Calculated properties

Q: What does r2SCAN+rVV10 with HSE06 band edges give for Tb on Pb's site in alpha-PbO (P4/nmm) (in the growth that favours it most) (remark: further charges may be stable)?
A: The ΔEf(q = +1) with the Fermi energy at the VBM is 0.67 eV, the ΔEf(q = 0) with the Fermi energy at the VBM is 2.50 eV and the ΔEf(q = -1) with the Fermi energy at the VBM is 4.95 eV.